First-principles data

At the HSE06 on r2SCAN geometries level, an O atom (bonded to 1 In, 1 Ga and 2 Zn at 1.89 to 2.36 Å) in amorphous indium gallium zinc oxide with an atomic ratio of In:Ga:Zn = 2:1:2 (no defects, quench #5) (remark: such values missed their lab check; a learned potential made the glass) shows a nuclear quadrupole coupling constant C_Q of ¹⁷O of 3.02 MHz. According to r²SCAN, an O atom (bonded to 4 In; 2.78 Å from the defect) at an O vacancy holding one H (charge -1; as H on metal; the missing O was bonded to 2 In and 1 Ga; nearest metals In at 1.6 Å, Ga at 1.8 Å, In at 2.2 Å, In at 3.5 Å and In at 3.5 Å) in amorphous In-Ga oxide (In:Ga = 2:1) (remark: such values missed their lab check; a learned potential made the glass; it may ionize in a larger cell; metals trap two of the electrons, and in HSE06 such forms are almost never as stable as charge +1; the sign means little, as η is near 1) has a nuclear quadrupole coupling constant C_Q of ¹⁷O of 2.26 MHz and a quadrupolar asymmetry parameter ηQ of 0.96. According to r²SCAN, an O atom (neighbours Ga at 1.89 Å (which has 4 O), Ga at 1.96 Å (4 O), Ga at 1.98 Å (4 O), Zn at 2.19 Å (4 O); 3.83 Å from the defect) at an O vacancy (charge +2; the missing O was bonded to 3 Ga; nearest metals Ga at 2.4 Å, Ga at 2.8 Å, Ga at 2.9 Å, Ga at 3.2 Å and Ga at 3.3 Å) in amorphous indium gallium zinc oxide with an atomic ratio of In:Ga:Zn = 1:4:1 (remark: such values missed their lab check; a learned potential made the glass; includes a lasting rearrangement of the glass) has a nuclear quadrupole coupling constant C_Q of ¹⁷O of 3.44 MHz and a quadrupolar asymmetry parameter ηQ of 0.34. At the r²SCAN level, an O atom (bonded to 4 In; 3.19 Å from the defect) at interstitial H (charge -1; as H on metal; nearest metals In at 1.9 Å, In at 1.9 Å, Ga at 3.2 Å, Ga at 3.3 Å and Ga at 3.3 Å) in amorphous indium gallium zinc oxide with an atomic ratio of In:Ga:Zn = 3:1:1 (remark: such values missed their lab check; a learned potential made the glass; usually not the lowest form at this charge) shows a nuclear quadrupole coupling constant C_Q of ¹⁷O of 3.35 MHz and a quadrupolar asymmetry parameter ηQ of 0.70. At the HSE06 on r2SCAN geometries level, an O atom (bonded to 3 Ga; 3.12 Å from the defect) at interstitial H (charge +1; as a hydroxyl; nearest metals Ga at 2.3 Å, Ga at 2.3 Å, Ga at 2.5 Å, Ga at 2.5 Å and Ga at 3.1 Å) in amorphous form of Ga₂O₃ (remark: such values missed their lab check; a learned potential made the glass) shows a nuclear quadrupole coupling constant C_Q of ¹⁷O of 4.42 MHz. At the HSE06 on r2SCAN geometries level, an O atom (bonded to 3 In and 1 Ga at 1.91 to 2.25 Å) in amorphous In-Ga oxide (In:Ga = 3:1) (defect-free, quenched sample 8) (remark: such values missed their lab check; a learned potential made the glass) shows a nuclear quadrupole coupling constant C_Q of ¹⁷O of -2.44 MHz. According to LAK on r2SCAN geometries, an O atom (bonded to 2 In and 2 Zn; 3.47 Å from the defect) at an O vacancy holding two H (charge 0; as one H on metal and a hydroxyl; the missing O was bonded to 2 In and 1 Ga; nearest metals Ga at 1.9 Å, In at 2.3 Å, In at 2.5 Å, Zn at 3.2 Å and Zn at 3.8 Å) in amorphous indium gallium zinc oxide with an atomic ratio of In:Ga:Zn = 5:1:6 (remark: such values missed their lab check; a learned potential made the glass; it may ionize in a larger cell) has a nuclear quadrupole coupling constant C_Q of ¹⁷O of 1.39 MHz. According to r²SCAN, an O atom (bonded to 3 In and 1 Zn; 1.93 Å from the defect) at interstitial H (charge -1; as a hydroxyl; nearest metals In at 2.5 Å, In at 2.6 Å, Zn at 2.6 Å, Zn at 2.7 Å and Zn at 2.7 Å) in amorphous indium gallium zinc oxide with an atomic ratio of In:Ga:Zn = 3:1:2 (remark: such values missed their lab check; a learned potential made the glass; metals trap two of the electrons, and in HSE06 such forms are almost never as stable as charge +1; includes a lasting rearrangement of the glass) has a nuclear quadrupole coupling constant C_Q of ¹⁷O of -2.23 MHz and a quadrupolar asymmetry parameter ηQ of 0.73. According to LAK on r2SCAN geometries, an O atom (neighbours Zn at 1.87 Å (which has 4 O), Zn at 1.90 Å (4 O), Zn at 1.92 Å (4 O); 3.44 Å from the defect) at an O vacancy holding one H (charge -1; as H on metal; the missing O was bonded to 3 In; nearest metals In at 1.8 Å, In at 2.0 Å, In at 3.0 Å, In at 3.5 Å and Zn at 3.5 Å) in non-crystalline In-Zn oxide of metal composition In:Zn = 2:1 (remark: such values missed their lab check; a learned potential made the glass; it may ionize in a larger cell; metals trap two of the electrons, and in HSE06 such forms are almost never as stable as charge +1; includes a lasting rearrangement of the glass) has a nuclear quadrupole coupling constant C_Q of ¹⁷O of 4.11 MHz and a quadrupolar asymmetry parameter ηQ of 0.66. According to HSE06 on r2SCAN geometries, an O atom (bonded to 3 In and 1 Ga; 3.16 Å from the defect) at interstitial H (charge +1; as a hydroxyl; nearest metals Zn at 2.3 Å, In at 2.4 Å, Ga at 2.6 Å, In at 2.6 Å and Ga at 2.8 Å) in amorphous In-Ga-Zn oxide (In:Ga:Zn = 1:2:1) (remark: such values missed their lab check; a learned potential made the glass) has a nuclear quadrupole coupling constant C_Q of ¹⁷O of -2.22 MHz. According to HSE06 on r2SCAN geometries, an O atom (bonded to 3 In and 1 Zn; 2.87 Å from the defect) at an O vacancy (charge +2; the missing O was bonded to 2 In and 1 Ga; nearest metals Ga at 2.1 Å, In at 2.4 Å, In at 2.4 Å, Zn at 2.9 Å and In at 3.5 Å) in amorphous indium gallium zinc oxide with an atomic ratio of In:Ga:Zn = 10:1:1 (remark: such values missed their lab check; a learned potential made the glass) has a nuclear quadrupole coupling constant C_Q of ¹⁷O of 1.21 MHz. At the LAK on r2SCAN geometries level, an O atom (neighbours Ga at 1.83 Å (which has 4 O), Zn at 2.07 Å (5 O), In at 2.20 Å (6 O), Ga at 2.32 Å (5 O); 2.97 Å from the defect) at interstitial H (charge -1; as H on metal; nearest metals Ga at 1.6 Å, Ga at 2.9 Å, In at 3.0 Å, Zn at 3.5 Å and Ga at 3.5 Å) in amorphous indium gallium zinc oxide with an atomic ratio of In:Ga:Zn = 3:2:1 (remark: such values missed their lab check; a learned potential made the glass; usually not the lowest form at this charge) shows a nuclear quadrupole coupling constant C_Q of ¹⁷O of -2.43 MHz and a quadrupolar asymmetry parameter ηQ of 0.08.